Computed values

Calculations on IrB3 (space group P63/mmc) with r²SCAN yield a modulus of rigidity of 128 GPa and an E of 337 GPa.

Calculations on Mg2SSe2Zn (space group Cmc21, No. 36) with r²SCAN yield a modulus of rigidity of 21 GPa and an E of 57 GPa.

With r²SCAN, we obtain for RbSrBO3 (space group P213) a modulus of rigidity of 8 GPa and an E of 23 GPa.

With r²SCAN, we obtain for STeZn2 (space group I-42d, No. 122) a modulus of rigidity of 30 GPa and an E of 78 GPa.

With r²SCAN, we obtain for Ag2CdSiS4 (space group Pmn21) a modulus of rigidity of 16 GPa and an E of 45 GPa.

With r2SCAN+U+rVV10, we obtain for CeO8PbV2 (space group I-4m2, No. 119) a modulus of rigidity of 34 GPa and an E of 92 GPa.

With r²SCAN, we obtain for BeN4Si2Zn (space group I-4, No. 82) a modulus of rigidity of 151 GPa and an E of 370 GPa.

Calculations on BeLu2Si (space group P21/m, No. 11) with r²SCAN yield a modulus of rigidity of 61.9 GPa and an E of 149 GPa.

With r²SCAN, we obtain for CrV5 (space group P-3m1, No. 164) a modulus of rigidity of 49 GPa and an E of 129 GPa.

Calculations on Ge2IrLu2 (space group C2/m, No. 12) with r²SCAN yield a modulus of rigidity of 61 GPa and an E of 155 GPa.

With r²SCAN, we obtain for CrRhTi2 (space group Fm-3m, No. 225) a modulus of rigidity of 69 GPa and an E of 180 GPa.

Calculations on glaserite-type tripotassium sodium diselenate with r²SCAN yield a modulus of rigidity of 21 GPa and an E of 52 GPa.

Calculations on As2MnO6 (space group P-31m, No. 162) with r2SCAN+U yield a modulus of rigidity of 76 GPa and an E of 196 GPa.

With r²SCAN, we obtain for Si2BP (space group I-42d) a modulus of rigidity of 106 GPa and an E of 247 GPa.

With r2SCAN+U, we obtain for nickel(II) metaphosphate (NiP2O6) (space group C2/c, No. 15) a modulus of rigidity of 47 GPa and an E of 118 GPa.

With r²SCAN, we obtain for orthorhombic copper cadmium germanium sulfide a modulus of rigidity of 30 GPa and an E of 79 GPa.

Calculations on CaCd2O3 (space group Imm2, No. 44) with r2SCAN+rVV10 yield a modulus of rigidity of 14 GPa and an E of 40 GPa.

Calculations on B2Hf2Zn (space group P-6m2, No. 187) with r²SCAN yield a modulus of rigidity of 50 GPa and an E of 136 GPa.

With r²SCAN, we obtain for ScZr (space group P-6m2, No. 187) a modulus of rigidity of 41 GPa and an E of 104 GPa.

With r²SCAN, we obtain for GaHf3N2 (space group P-6m2, No. 187) a modulus of rigidity of 119 GPa and an E of 296 GPa.

With r2SCAN+U, we obtain for V3O6(AsO4) (space group P-4m2) a modulus of rigidity of 34 GPa and an E of 83 GPa.

With r²SCAN, we obtain for Ho2Au3 (space group I4/mmm) a modulus of rigidity of 36 GPa and an E of 97 GPa.

With r²SCAN, we obtain for Sc3Ni8Ag (space group R3m) a modulus of rigidity of 73 GPa and an E of 190 GPa.

Calculations on calcium magnesium dioxide (CaMgO2) (space group Pmmn, No. 59) with r²SCAN yield a modulus of rigidity of 93 GPa and an E of 226 GPa.

Calculations on LiUO2(PO4)·4H2O (space group P4/n) with r2SCAN+rVV10 yield a modulus of rigidity of 16 GPa and an E of 43 GPa.

With r2SCAN+U, we obtain for Cu2I4Mn (space group I-42m, No. 121) a modulus of rigidity of 10 GPa and an E of 26 GPa.

With r²SCAN, we obtain for CaAl2As2O7 (space group R32) a modulus of rigidity of 30 GPa and an E of 79 GPa.

With r²SCAN, we obtain for Al2TeSe2 (space group Cc) a modulus of rigidity of 20 GPa and an E of 49 GPa.

With r²SCAN, we obtain for hexagonal gadolinium indate a modulus of rigidity of 62 GPa and an E of 163 GPa.

With r²SCAN, we obtain for Ti4Ta2C5 (space group C2/m) a modulus of rigidity of 170 GPa and an E of 410 GPa.

With r2SCAN+rVV10, we obtain for As2Se2Te (space group P21/c, No. 14) a modulus of rigidity of 14 GPa and an E of 34 GPa.

Calculations on Co3Ga2Mn3 (space group Pmmm, No. 47) with r²SCAN yield a modulus of rigidity of 58 GPa and an E of 146 GPa.